Simulation summary

HSE06-D3//r2SCAN+rVV10 run on CO adsorbed on Si(100)-(2×1), with one H on each dimer atom, coverage 0.85 per nm², reacted: its C on 2 Si, inserted into a surface bond, and in the surface 1 Si-Si bond opened (remark: not checked against measurements; other products may be lower) finished: reaction energy for chemisorption from the gas, with reaction at the surface (negative = exothermic) = -0.25 eV
RPBE-D3//r2SCAN+rVV10 run on butanal adsorbed on amorphous SiO2 with 4.1 OH per nm², coverage 0.69 per nm², reacted: its O on 1 Si, 1 of its C on 1 O, inserted into a surface bond, and in the surface 1 Si-O bond opened (remark: the same calculation in r2SCAN+rVV10 missed its lab check; one small patch, and a learned potential made the glass; the surface is metastable, as it has a lower form; other products may be lower) finished: reaction energy for chemisorption from the gas, with reaction at the surface (negative = exothermic) = -1.21 eV
r2SCAN+rVV10 run on SiF4 on an unpassivated rutile SnO2(110) surface, coverage 0.78 per nm², reacted: split into SiF3 (on O and Sn) and F (on Sn), 1 Si-F bond opened (remark: not checked against measurements; depends on the slab's thickness; other products may be lower) finished: reaction energy for chemisorption from the gas, with reaction at the surface (negative = exothermic) = -2.25 eV
ωB97M-V//r2SCAN+rVV10 run on CF2 adsorbed on bare AlN(10-10), coverage 1.08 per nm², reacted: split into CF (on Al and N) and F (on Al), 1 C-F bond opened (remark: not checked against measurements; other products may be lower) finished: reaction energy for chemisorption from the gas, with reaction at the surface (negative = exothermic) = -4.90 eV
RPBE-D3//r2SCAN+rVV10 run on adsorbed F2 on a fluorinated wz-ZnO (10-10) surface carrying 11.9 F atoms per nm², coverage 0.75 per nm², reacted: split into 2 × F (on Zn), 1 F-F bond opened (remark: not checked against measurements; the surface is metastable, as it has a lower form; other products may be lower) finished: reaction energy for chemisorption from the gas, with reaction at the surface (negative = exothermic) = -2.62 eV
r2SCAN+rVV10 run on AlMe2Cl adsorbed on GaN(0001), with three F for every four top Ga atoms, coverage 0.95 per nm², reacted: split into AlC2H6 (on F and Ga) and Cl (on Ga), 1 Al-Cl bond opened (remark: not checked against measurements; the slab has an unscreened polarization field; counts from the monomer, though the vapour can be largely dimers; other products may be lower) finished: reaction energy for chemisorption from the gas, with reaction at the surface (negative = exothermic) = -4.03 eV
rev-vdW-DF2//r2SCAN+rVV10 run on CF/a-HfO2 with 6.7 surface OH groups per nm², coverage 0.84 per nm², reacted: split into CO (with O from the surface, on Hf) and F (on Hf), 1 C-F bond opened (remark: not checked against measurements; one small patch, and a learned potential made the glass; other products may be lower) finished: reaction energy for chemisorption from the gas, with reaction at the surface (negative = exothermic) = -3.16 eV
vdW-DF2 run on SiH3 adsorbate on a clean RuAl(110) substrate, coverage 1.00 per nm², reacted: split into SiH (on Ru) and 2 × H (on Ru), 2 Si-H bonds opened (remark: the same calculation in r2SCAN+rVV10 missed its lab check; other products may be lower) finished: reaction energy for chemisorption from the gas, with reaction at the surface (negative = exothermic) = -3.15 eV
rev-vdW-DF2 run on MeOH adsorbed on bare Mo(110), coverage 0.89 per nm², reacted: split into CH3O (on Mo) and H (on Mo), 1 O-H bond opened (remark: the same calculation in r2SCAN+rVV10 missed its lab check; other products may be lower) finished: reaction energy for chemisorption from the gas, with reaction at the surface (negative = exothermic) = -2.41 eV
HSE06-D3//r2SCAN+rVV10 run on Sn(NMe2)4 adsorbed on amorphous InGaZnO4 with 6.9 OH per nm², coverage 0.86 per nm², reacted: SnC8H25N4 (with H from the surface, on Ga and O) (remark: not checked against measurements; one small patch, and a learned potential made the glass; the surface is metastable, as it has a lower form; other products may be lower) finished: reaction energy for chemisorption from the gas, with reaction at the surface (negative = exothermic) = -2.47 eV
RPBE-D3//r2SCAN+rVV10 run on ZrCl4 adsorbed on bare bixbyite-structured In2O3(111), coverage 0.56 per nm², reacted: split into ZrCl3 (on In and O) and Cl (on In), 1 Zr-Cl bond opened (remark: not checked against measurements; other products may be lower) finished: reaction energy for chemisorption from the gas, with reaction at the surface (negative = exothermic) = -2.62 eV
HSE06-D3//r2SCAN+rVV10 run on SiF4 on clean Si0.5Ge0.5(100)-p(2×2) with buckled dimers, coverage 0.82 per nm², reacted: split into SiF3 (on Ge) and F (on Si), 1 Si-F bond opened (remark: the same calculation in r2SCAN+rVV10 missed its lab check; one random arrangement of the alloy; other products may be lower) finished: reaction energy for chemisorption from the gas, with reaction at the surface (negative = exothermic) = -1.52 eV
HSE06-D3//r2SCAN+rVV10 run on HBr adsorbed on a-Si2N2O (1.7 NH2 nm⁻², 3.4 OH nm⁻², 3.4 NH nm⁻²), coverage 0.85 per nm², reacted: split into Br (unbound) and H (on N), 1 Br-H bond opened (remark: not checked against measurements; one small patch, and a learned potential made the glass; the surface is metastable, as it has a lower form; other products may be lower) finished: reaction energy for chemisorption from the gas, with reaction at the surface (negative = exothermic) = -1.26 eV
HSE06-D3//r2SCAN+rVV10 run on ZnMe2 adsorbed on bare β-Ga2O3(010), coverage 0.73 per nm², reacted: split into ZnCH3 (on O) and CH3 (on Ga), 1 Zn-C bond opened (remark: not checked against measurements; the surface is metastable, as it has a lower form; other products may be lower) finished: reaction energy for chemisorption from the gas, with reaction at the surface (negative = exothermic) = -3.07 eV
rev-vdW-DF2 run on SiBr4 on clean Cu(111), coverage 1.14 per nm², reacted: split into SiBr3 (on Cu) and Br (on Cu), 1 Br-Si bond opened (remark: the same calculation in r2SCAN+rVV10 missed its lab check; other products may be lower) finished: reaction energy for chemisorption from the gas, with reaction at the surface (negative = exothermic) = -1.84 eV
rev-vdW-DF2 run on Mo(C6H6)2 on Ru(0001) with one hcp-hollow O per four surface Ru atoms in a (2×2) arrangement, coverage 0.99 per nm², reacted: split into MoC6H6 (on O and Ru) and C6H6 (unbound), 6 Mo-C bonds opened (remark: not checked against measurements; other products may be lower) finished: reaction energy for chemisorption from the gas, with reaction at the surface (negative = exothermic) = -2.55 eV